Relaxed structures from a DFT study of these cases:
- solid Os3(CO)9Se2; molecular crystal
- gaseous Os3(CO)9Se2

They can include metastable forms, forms that only their symmetry keeps from distorting, and reference structures, such as a clean host or a free molecule. Many lattices were held, and may come from another functional.

The crystal (Os3(CO)9Se2), relaxed in rev-vdW-DF2 with the lattice free:
{"group": "P-1", "cell": {"a": 6.727, "b": 9.501, "c": 13.455, "alpha": 82.08, "beta": 84.16, "gamma": 70.08}, "sites": [["C", "2i", 0.0804, 0.7362, 0.3333], ["C", "2i", 0.1404, 0.1156, 0.1819], ["C", "2i", 0.2031, 0.7268, 0.1233], ["C", "2i", 0.2397, 0.3145, 0.0244], ["C", "2i", 0.3012, 0.7739, 0.6152], ["C", "2i", 0.3078, 0.4074, 0.4594], ["C", "2i", 0.3674, 0.1157, 0.3873], ["C", "2i", 0.44, 0.9362, 0.8844], ["C", "2i", 0.4952, 0.6968, 0.2672], ["O", "2i", 0.0248, 0.0469, 0.198], ["O", "2i", 0.0448, 0.187, 0.6141], ["O", "2i", 0.1283, 0.8194, 0.5904], ["O", "2i", 0.1613, 0.7923, 0.0443], ["O", "2i", 0.1904, 0.3705, 0.9441], ["O", "2i", 0.2411, 0.4689, 0.5308], ["O", "2i", 0.3034, 0.0399, 0.9101], ["O", "2i", 0.3411, 0.0023, 0.4173], ["O", "2i", 0.3848, 0.2441, 0.7214], ["Os", "2i", 0.2882, 0.6079, 0.2461], ["Os", "2i", 0.3258, 0.2331, 0.1552], ["Os", "2i", 0.4148, 0.3028, 0.3437], ["Se", "2i", 0.0665, 0.436, 0.2537], ["Se", "2i", 0.4377, 0.6138, 0.8291]]}

A free molecule (9 C, 9 O, 3 Os and 2 Se atoms), relaxed in rev-vdW-DF2:
23
pbc="F F F"
O -2.732 0.654 -3.565
O -3.641 -2.601 -0.492
O -0.091 -2.944 -3.403
O -1.95 -1.204 3.864
O 0.053 2.892 3.492
O 2.624 -0.762 3.59
O 3.741 -0.541 -1.383
O 0.527 1.949 -3.341
O 2.22 3.122 0.759
C -2.171 0.051 -2.748
C -2.742 -1.959 -0.852
C -0.539 -2.191 -2.645
C -1.161 -0.667 3.202
C 0.078 1.859 2.965
C 1.67 -0.414 3.029
C 2.713 -0.088 -1.089
C 0.706 1.425 -2.319
C 1.772 2.164 0.277
Se 0.442 -1.672 0.355
Se -1.407 1.053 0.22
Os -1.242 -0.928 -1.382
Os 0.111 0.161 2.069
Os 1.019 0.641 -0.603

A free molecule (9 C, 9 O, 3 Os and 2 Se atoms), relaxed in rev-vdW-DF2:
23
pbc="F F F"
O 1.393 -0.867 -4.227
O 0.34 3.385 -2.946
O -2.887 0.137 -3.464
O 1.268 3.914 1.825
O 2.894 -0.013 3.49
O -1.401 0.983 4.174
O -3.102 -2.414 0.871
O 0.231 -3.331 -2.023
O 1.1 -2.836 2.447
C 0.784 -0.338 -3.394
C 0.136 2.293 -2.61
C -1.874 0.296 -2.922
C 0.999 2.784 1.827
C 1.999 0.354 2.851
C -0.669 0.982 3.275
C -2.049 -1.994 0.619
C 0 -2.54 -1.204
C 0.55 -2.227 1.625
Se -1.425 1.034 0.163
Se 1.721 0.205 -0.357
Os -0.208 0.532 -1.999
Os 0.526 0.95 1.773
Os -0.326 -1.289 0.206
